DFT results

rev-vdW-DF2 predicts that ZrI4 [P-43m] (+2% biaxial strain in (001), no Poisson relaxation) has a mean distance to the closest neighbouring atom of 2.694 Å, a minimum first-shell distance around Zr of 2.694 Å and a longest Zr–neighbour distance in the first coordination sphere of 2.694 Å.
PBE predicts that MnRuO4 [Cmmm] (remark: doubtful) has a net magnetic moment μ of 0.22 μB/atom.